First-principles data

Formula; System; Method; Remark; Result
dissociation of adsorbed CHCC(O)CHCHCC into adsorbed CHCCCHCHCC and O on Rh(100); -; harmonic transition-state theory on r²SCAN+rVV10//rev-vdW-DF2; the same calculation in rev-vdW-DF2 missed its lab check on barriers; "log10 of the forward rate constant in s⁻¹ (200 °C) -0.2; log10 of the forward rate constant in s⁻¹ (300 °C) 2.1; log10 of the forward rate constant in s⁻¹ (400 °C) 3.7; log10 of the backward rate constant in s⁻¹ (300 °C, per site at unit coverages) -2.0"
decomposition of chemisorbed or physisorbed CH3CH2CH3 to surface-bound CH3CH2CH2 and H on Co/Si-terminated CoSi2(110); -; harmonic transition-state theory on RPBE//rev-vdW-DF2; the reactant is unbound in this method, so this means little; "log10 of the forward rate constant in s⁻¹ (200 °C) 0.3; log10 of the forward rate constant in s⁻¹ (300 °C) 2.3; log10 of the forward rate constant in s⁻¹ (400 °C) 3.7"
the reaction CH3OH* → CH3* + OH* on Mo(110) precovered with 8.0 O per nm²; 1.12 nm² cell; harmonic transition-state theory on rev-vdW-DF2; this method missed its lab check on clean surfaces' barriers; "log10 of the forward rate constant in s⁻¹ (200 °C) 2.7; log10 of the forward rate constant in s⁻¹ (300 °C) 4.7; log10 of the forward rate constant in s⁻¹ (400 °C) 6.1; log10 of the backward rate constant in s⁻¹ (300 °C, per site at unit coverages) -6.8"
reaction IrCp(CO)2* → Ir(cyclo[CCHCHCHCH])(CO)2* + H* on Ir(211) precovered with 1.6 (Cp) per nm²; supercell area of 1.82 nm²; harmonic transition-state theory on optB88-vdW//rev-vdW-DF2; "the same calculation in rev-vdW-DF2 missed its lab check on clean surfaces' barriers; may be too fast, as any rise to the separated fragments isn't counted"; "log10 of the forward rate constant in s⁻¹ (200 °C) 7.5; log10 of the forward rate constant in s⁻¹ (300 °C) 8.5; log10 of the forward rate constant in s⁻¹ (400 °C) 9.2; log10 of the reaction probability per collision from the gas (300 °C, if the layer doesn't block it) 0.0"
surface reaction Ru(CH2CHCH2)2(ads) + O(ads) → Ru(CH2CHCH2)(CH2CHCH)(ads) + OH(ads) on Ru(0001); -; harmonic transition-state theory on rev-vdW-DF2; "this method missed its lab check on barriers; a lower path, on which other bonds change too, may exist; the barrier may be far too high, as the path may not begin at the reactant's lowest pose"; "log10 of the forward rate constant in s⁻¹ (300 °C, per site at unit coverages) -0.3; log10 of the forward rate constant in s⁻¹ (400 °C, per site at unit coverages) 1.7; log10 of the backward rate constant in s⁻¹ (300 °C, per site at unit coverages) 0.6"
reaction Al(acac)I* → Al(acac)* + I* on Al-terminated NiAl(100); acac: acetylacetonate; harmonic transition-state theory on r²SCAN+rVV10//rev-vdW-DF2; "the same calculation in rev-vdW-DF2 missed its lab check on barriers; close to its periodic image, so may depend on the cell's size"; "log10 of the forward rate constant in s⁻¹ (200 °C) 6.9; log10 of the forward rate constant in s⁻¹ (300 °C) 8.0; log10 of the forward rate constant in s⁻¹ (400 °C) 8.8; log10 of the backward rate constant in s⁻¹ (300 °C, per site at unit coverages) 10.0"